Computed values

Calculations on GaP (F-43m) with C on 1.56% of the P sites (3.9×10²⁰ cm⁻³) (periodic array of neutral dopants, at the undoped r2SCAN lattice, no spin-orbit coupling) with TASK on r2SCAN geometries (remark: the same calculation in HSE06 missed its lab check) yield an optical effective mass of holes m*_opt of 0.430 m_e and an unscreened plasma energy ħω_p of 1.11 eV.